1. SnNiAu2 [Fm-3m, No. 225]: TPSS near-Fermi-level density of states (DOS, window half-width ≈ 0.2 eV) 0.592 states/eV per atom, Fermi velocity averaged over the Fermi surface 5.937 10⁵ m/s
2. AlMo2 [Fm-3m, No. 225]: r²SCAN near-Fermi-level density of states (DOS, window half-width ≈ 0.2 eV) 1.194 states/eV per atom, Fermi velocity averaged over the Fermi surface 3.440 10⁵ m/s
3. MoNb4CN4 [R3m, No. 160]: optB86b-vdW near-Fermi-level density of states (DOS, window half-width ≈ 0.2 eV) 0.462 states/eV per atom
4. ZnPbSiS4 [R3m, No. 160], at 6 GPa: LDA near-Fermi-level density of states (DOS, window half-width ≈ 0.2 eV) 0.276 states/eV per atom
5. CuAgCo2 [P-6m2, No. 187]: LDA near-Fermi-level density of states (DOS, window half-width ≈ 0.2 eV) 1.121 states/eV per atom, Fermi velocity averaged over the Fermi surface 2.856 10⁵ m/s, spin polarization near EF -68.93 %, largest on-site spin moment 1.491 μB
6. α-tungsten carbide: AM05 near-Fermi-level density of states (DOS, window half-width ≈ 0.2 eV) 0.145 states/eV per atom
7. WReSe2Te2 [P3m1]: optB88-vdW near-Fermi-level density of states (DOS, window half-width ≈ 0.2 eV) 0.707 states/eV per atom
8. Zn2PF [R-3m]: PBEsol near-Fermi-level density of states (DOS, window half-width ≈ 0.2 eV) 0.183 states/eV per atom, Fermi velocity averaged over the Fermi surface 5.493 10⁵ m/s